Calculated properties

| Formula | Space group | Case | Theory | Remark | Relative energy ΔE with respect to the preferred site at the step [eV] |
|---|---|---|---|---|---|
| Ru | P63/mmc | adsorbed atomic C on the (0001) surface, unreconstructed, with the A step (close-packed, with a square microfacet), on the vicinal (01-19) surface with terraces 10.5 Å wide on average, between A and B steps in turn, one C per 8.1 Å of step, with C at the step, in an fcc hollow, bonded to 2 Ru of the terrace and 1 Ru of the step's foot | PBEsol | not checked against measurements; on a coarse k-mesh; may be a saddle | 1.00 |
| Ni | Fm-3m | adsorbed atomic S on the (111) surface, unreconstructed, with the B step (close-packed, with a triangular microfacet), on the vicinal (332) surface with terraces 11.3 Å wide, one S per 7.3 Å of step, with S at the step, in an fcc hollow, bonded to 2 Ni of the step's edge and 1 Ni of the terrace | PBEsol | not checked against measurements; on a coarse k-mesh; may be a saddle | 0.31 |
| copper | Fm-3m | atomic F_ads on the (111) face, unreconstructed, with the A step (close-packed, with a square microfacet), on the vicinal (557) surface with terraces 12.4 Å wide, one F per 7.6 Å of step, with F at the step, bonded to 1 Cu of the step's edge | PBEsol | not checked against measurements; on a coarse k-mesh; may be a saddle | 0.58 |
| Pt | Fm-3m | adsorbed atomic H on the (111) surface, unreconstructed, with the B step (close-packed, with a triangular microfacet), on the vicinal (332) surface with terraces 12.8 Å wide, one H per 8.3 Å of step, with H at the step, in an fcc hollow, bonded to 2 Pt of the terrace and 1 Pt of the step's foot | PBEsol | not checked against measurements; on a coarse k-mesh; may be a saddle | 0.13 |